When the gas-phase ion-pair formation e⁻ + MoMe(CO) → MoMe⁻ + CO⁺ + e⁻ is calculated with PBE0-D3(BJ)//ωB97X-D3(BJ) (remark: not checked against measurements), the thermochemical threshold energy at 0 K is 14.69 eV.
When the reaction CH3CCH* → CH3CC* + H* on Si-terminated tetragonal MoSi2(112) is calculated with optB88-vdW//rev-vdW-DF2 (remark: not checked against measurements; the surface itself rearranges), the reaction energy (each species adsorbed separately) is -0.28 eV.
When a-In-Ga-Zn-O (In:Ga:Zn = 5:1:6) containing an Cl_i defect (at a site where it rests at charge -1 as a chloride ion, with Cl bonded to Zn at 2.32 Å, Zn at 2.38 Å, In at 2.97 Å, Fermi level at the conduction band minimum, against ½Cl2) is calculated with DD-PBE0 (remark: a learned potential made the glass; not checked against measurements; one site in one model), the formation energy (charge -1) is -0.84 eV.
When a Zn atom (neighbours O at 1.88, 1.92, 1.98 and 2.18 Å; nearest metal In at 3.00 Å; 1.92 Å from the defect) at an O vacancy (charge +1; the missing O was bonded to 1 In and 3 Zn; nearest metals Zn at 1.9 Å, Zn at 2.0 Å, In at 2.2 Å, Zn at 2.4 Å and Ga at 3.4 Å) in a-InGaZnO₄ is calculated with r²SCAN (remark: a learned potential made the glass; it may ionize in a larger cell; this form is never the stable one in HSE06), the net s spin on the atom (in its PAW sphere) is 0.007 electrons, the net p spin on the atom (in its PAW sphere) is 0.005 electrons and the net d spin on the atom (in its PAW sphere) is 0.003 electrons.
We ran r²SCAN+rVV10 on rescaled PBEsol geometries on the (557) surface of Pt in Fm-3m (unreconstructed, vicinal to (111)) (remark: not checked against measurements; run without spin, though a magnetic state lies lower) and found that its work function is 5.74 eV. In experiments on Pt (fcc, Fm-3m), the work function is 5.65 eV (298 K).
We ran HSE06 on r²SCAN geometries on an O atom (neighbours Zn at 1.98 Å (which has 5 O), Zn at 2.12 Å (4 O), In at 2.14 Å (6 O), In at 2.23 Å (5 O); 3.48 Å from the defect) at an O vacancy holding one H (charge +1; as H on metal; the missing O was bonded to 2 In and 1 Zn; nearest metals In at 1.8 Å, Zn at 1.9 Å, In at 2.1 Å, In at 3.3 Å and Zn at 3.4 Å) in amorphous In-Ga-Zn oxide (In:Ga:Zn = 3:1:1) (remark: such values missed their lab check; a learned potential made the glass; includes a lasting rearrangement of the glass) and found that its quadrupole coupling C_Q of ¹⁷O is 2.45 MHz and its field-gradient asymmetry η is 0.73.
When zinc blende GaN with Sc on 20.8% of the cation sites (stress-free, one quasi-random Ga38Sc10N48 cell) is calculated with LDA (remark: not checked against measurements), the energy relative to the wurtzite phase is 38.1 meV per formula unit.
We ran r²SCAN+rVV10 on isolated Cl adatom on an unsupported hBN monolayer (remark: the carrier is lower when delocalised; the conduction band edge is a weakly bound state; such values missed their lab check) and found that its transition level below conduction band (+1/0) is 6.09 eV.
When (0001)-oriented wurtzite Al₀.₆₇Sc₀.₃₃N between short-circuited silicon-terminated CoSi₂(111) electrodes (8 cation planes thick, ordered alloy with zigzag chains of the rarer cation, fluorite-type CoSi2 strained to fit the film, abrupt single-domain model) is calculated with PBEsol with a finer k-mesh on r²SCAN+rVV10 geometries (remark: the same calculation in r2SCAN+rVV10 missed its lab check; an electrode reconstructed; includes any change in the interface's bonding), the change in the electron barrier on polarization switching (pointing away from the electrode minus toward it) is -0.16 eV.
We ran r²SCAN on a Ga dangling bond (backed by three N) near the interface of Si3N4 on the polar faces of GaN (0.6 Å into the GaN from interface 1, the Ga face, (0001), of GaN against Si3N4, total charge 0, reaction: Ga-H + HF → Ga-F + H2) (remark: one path at one site in one model; not checked against measurements) and found that its energy of the initial state relative to the neutral passivated site alone and HF in the gas is 1.57 eV, its energy of the final state relative to the neutral passivated site alone and HF in the gas is 0.68 eV and its reaction energy from separated reactants to separated products is -1.46 eV.
When atomic O adsorbed on α-quartz SiO2(10-10) with 7.6 vicinal silanols per nm² (coverage 0.76 per nm², reacted: O2H (with OH from the surface, on Si)) is calculated with rev-vdW-DF2//r²SCAN+rVV10 (remark: the same calculation in r2SCAN+rVV10 missed its lab check; other products may be lower), the reactive adsorption energy from the gas (negative if exothermic) is -1.93 eV.
We ran r²SCAN on r²SCAN+rVV10 geometries on a Cl atom (in Cl3MoO; bonded to Mo, and to Cu of the surface) of reacted MoOCl4 (split into Cl3MoO (on Cu) and Cl (on Cu)) on bare Cu(111) (coverage 1.14 per nm²) (remark: other products may be lower) and found that its Bader charge of Cl (ground state) is -0.52 e, its Bader charge of Cl (with the core hole, counting its charge) is -0.01 e and its adsorbate's gain of Bader electrons with the core hole (which overstates the charge transfer) is 0.70.